DFT results

TaSnBaLiO6 [R3]
functional: r2SCAN
net magnetic moment μ: 0.00 μB per atom

Be3Ba4SiO6N2 [C2]
functional: HSE06
theoretical bandgap: 4.21 eV